V6O11F (Pm)
functional: r2SCAN+U
mean Bader basin volume (V): 7.1 Å³
mean Bader basin volume (O): 11.6 Å³
mean Bader basin volume (F): 10.7 Å³

ScCrAs₂ (R-3m, #166)
functional: DFT (r2SCAN)
states at the Fermi level per eV per atom of its element (Sc 3d): 0.15
states at the Fermi level per eV per atom of its element (Cr 3d): 0.10
states at the Fermi level per eV per atom of its element (As 4s): 0.002
states at the Fermi level per eV per atom of its element (As 4p): 0.083

Y₃Co₈Sn₄ (P6₃mc, #186)
functional: DFT (r2SCAN)
formation energy: -0.27 eV per atom

NaSr₂CrF₈ (P2₁/c, #14)
functional: r2SCAN+U shifted to the HSE06 gap
refractive index at long wavelengths: 1.47
electronic permittivity: 2.17
refractive index at 589 nm: 1.48
birefringence at long wavelengths: 0.008
birefringence at 589 nm: 0.008
Abbe number: 87

Ba₂RhPdGe (P4/nmm, #129)
functional: DFT (r2SCAN)
electrons per atom (filled shells, Ba 5p): 6.0
band centre from the Fermi level (filled shells, Ba 5p): -13.95 eV
electrons per atom (filled shells, Rh 4d): 8.4
band centre from the Fermi level (filled shells, Rh 4d): -2.89 eV
electrons per atom (filled shells, Pd 4d): 9.7
band centre from the Fermi level (filled shells, Pd 4d): -2.81 eV

RbAuH₂ (I4/mcm, #140)
functional: hybrid DFT (HSE06)
computed least direct gap: 3.34 eV
computed band gap with spin-orbit coupling: 2.07 eV
computed least direct gap with spin-orbit coupling: 3.12 eV

AlBO3 (Pnma)
functional: DFT (r2SCAN)
mean electron effective mass: 1.10 electron masses

ZnV₄S₈ (F-43m, #216)
functional: DFT (r2SCAN)
volume: 17.9 Å³ per atom

Mn₂Ga₂S₅ (P-3m1, #164)
functional: r2SCAN+rVV10
distance to the next valence band of its spin: 0.34 eV

LaYTe₂ (R3m, #160)
functional: r2SCAN+rVV10
mean Bader charge (La): 1.44 e
mean Bader charge (Y): 1.59 e
mean Bader charge (Te): -1.52 e

Mn₂SnF₆ (P-31m, #162)
functional: r2SCAN+U
distance to the next valence band of its spin: 0.10 eV

Sc₅Cu₄Ga (P4/mmm, #123)
functional: DFT (r2SCAN)
electrons per atom (filled shells, Sc 3d): 1.9
band centre from the Fermi level (filled shells, Sc 3d): -1.91 eV
electrons per atom (filled shells, Cu 3d): 9.7
band centre from the Fermi level (filled shells, Cu 3d): -3.36 eV
electrons per atom (filled shells, Ga 4s): 1.2
band centre from the Fermi level (filled shells, Ga 4s): -6.57 eV

La6NiGe2S14 (P3)
functional: DFT (r2SCAN)
effective density of valence states at 300 K: 1.8e+20 per cm³
distance to the next valence band of its spin: 0.03 eV
distance to the valence top of the other spin: 0.12 eV

Na₆BeS₄ (P6₃mc, #186)
functional: DFT (r2SCAN)
electron mass (in the ab plane): 0.37 m_e
electron mass (along c): 0.54 m_e

Ti₃IrGa₂ (P4/mmm, #123)
functional: DFT (r2SCAN)
mean Bader charge (Ti): 1.18 e
mean Bader charge (Ir): -1.80 e
mean Bader charge (Ga): -0.87 e

Ca₂Pd₅Zn₁₂ (R-3m, #166)
functional: DFT (r2SCAN)
width of hyperbolic range: 0.00 eV
mean interband ε2 from 800 to 2500 nm: 56

Na₃RhPu₃S₈ (R-3m, #166)
functional: hybrid DFT (HSE06)
computed band gap: 0.00 eV

Li₃YBi₂ (P-3m1, #164)
functional: hybrid DFT (HSE06)
computed band gap: 0.09 eV

V₈Ga₄CN₃ (P-3m1, #164)
functional: DFT (r2SCAN)
hydrostatic bulk modulus: 146 GPa

Cs₂OsCl₄F₂ (I4/mmm, #139)
functional: r2SCAN+rVV10
quadrupole coupling size (Cl): 34.6 MHz
highest NQR line (Cl): 17.7 MHz
field gradient Vzz (F): 12.0 ×10²¹ V/m²
field gradient's asymmetry (F): 0.00

LaYPdAg (F-43m, #216)
functional: DFT (r2SCAN)
computed band gap: 0.00 eV

Sc₆CoBi₂ (P-62m, #189)
functional: DFT (r2SCAN)
resistivity times mean free path along worst axis: 53.5 ×10⁻¹⁶ Ω m²
spin polarisation of current: 56 %

C₁₇H₁₅NO₂ (P-1, #2)
functional: r2SCAN+rVV10
field gradient Vzz (N): -7.59 ×10²¹ V/m²
field gradient's asymmetry (N): 0.13
quadrupole coupling size (N): 3.75 MHz
highest NQR line (N): 2.93 MHz

K2Rh3S4 (Fmmm)
functional: r2SCAN shifted to the HSE06 gap
refractive index at long wavelengths: 2.69
electronic permittivity: 7.21
refractive index at 589 nm: 3.06
birefringence at long wavelengths: 0.327
birefringence at 589 nm: 0.750
onset of direct absorption at 1 per μm: 1.77 eV